formula; system; theory; remark; result
bare β-Ga2O3(010); ordered monolayer of the sulfonic acid C18H38O3S (R-SO3H → RSO3* + H*, R = octadecyl, H* on a surface anion), 4.37 molecules per nm², 3 per cell; rev-vdW-DF2; "not checked against measurements; the uncoated surface has a lower, rebuilt form"; "average reaction energy per adsorbate (uncoated surface and gas as reference, negative = favourable) -4.12 eV; reaction energy per unit area relative to the uncoated surface and gas-phase molecules (negative = favorable) -18.0 eV/nm²"
(111) face of bare platinum; ordered monolayer of C6H6O (R-OH → RO* + ½ H2, R = phenyl), packing density 3.75 molecules/nm², 1 per supercell; r2SCAN+rVV10 on rev-vdW-DF2 geometries; not checked against measurements; "average reaction energy per adsorbate (uncoated surface and gas as reference, negative = favourable) -0.49 eV; WF of the uncoated surface 5.85 eV"
pristine α-Al2O3(1-102); ordered monolayer of the sulfonic acid C8H18O3S (R-SO3H → RSO3* + H*, R = octyl, H* on a surface anion), packing density 4.11 molecules/nm², 1 per supercell; r2SCAN+rVV10 on rev-vdW-DF2 geometries; not checked against measurements; average reaction energy per adsorbate (uncoated surface and gas as reference, negative = favourable) -4.32 eV
clean rutile GeO2(110); ordered monolayer of the carboxylic acid C19H38O2 (R-COOH → RCOO* + H*, R = octadecyl, H* on a surface anion), packing density 2.8 molecules/nm², 1 per supercell; BEEF-vdW on rev-vdW-DF2 geometries; "not checked against measurements; sensitive to the slab's thickness"; average reaction energy per adsorbate (uncoated surface and gas as reference, negative = favourable) -2.63 eV